We ran r²SCAN on tetragonal PtIrNiTa (I-4m2) and found that its ħω_p is 4.69 eV, its √⟨v_F²⟩ is 4.31 ×10⁵ m/s, its λ × ρ0 is 11.3 ×10⁻¹⁶ Ω m², its lowest Drude plasma frequency is 4.24 eV, its largest intraband plasma frequency is 5.47 eV and its ρλ product along the best axis is 8.09 ×10⁻¹⁶ Ω m².
When monoclinic Rh17La7P12 (C2/m) is calculated with r²SCAN, the ħω_p is 1.63 eV, the √⟨v_F²⟩ is 2.07 ×10⁵ m/s, the λ × ρ0 is 41.1 ×10⁻¹⁶ Ω m², the lowest Drude plasma frequency is 1.01 eV, the largest intraband plasma frequency is 2.26 eV and the ρλ product along the best axis is 22.3 ×10⁻¹⁶ Ω m².